Simulation summary

According to PBE0-D3(BJ), the gas-phase reaction Ta(NEt)H3 → Ta(NEt)H2 + H has an initial-state Ta-H bond length for the ligand that is lost of 1.781 Å, a total WMBO to the leaving ligand of 0.87, an inverse compliance constant of the breaking bond of 194 N/m, a Bader fragment charge of the leaving ligand before dissociation of -0.51 e and a vertical electronic dissociation energy (unrelaxed fragments) of 341 kJ mol⁻¹.